Computed values

[r2SCAN with spin–orbit coupling] Bi6MoO12 [R-3], holes: absolute Seebeck coefficient S(T = 300 K) at doping level N = 1e+18 cm⁻³ = 542 μV K⁻¹, absolute Seebeck coefficient S(T = 300 K) at doping level N = 1e+19 cm⁻³ = 347 μV K⁻¹, absolute Seebeck coefficient S(T = 300 K) at doping level N = 1e+20 cm⁻³ = 172 μV K⁻¹, absolute Seebeck coefficient S(T = 300 K) at doping level N = 1e+21 cm⁻³ = 66 μV K⁻¹
[r2SCAN with spin–orbit coupling] NaLi2BP2O8 [P-1], electrons: absolute Seebeck coefficient S(T = 300 K) at doping level N = 1e+18 cm⁻³ = -422 μV K⁻¹, absolute Seebeck coefficient S(T = 300 K) at doping level N = 1e+19 cm⁻³ = -230 μV K⁻¹, absolute Seebeck coefficient S(T = 300 K) at doping level N = 1e+20 cm⁻³ = -78 μV K⁻¹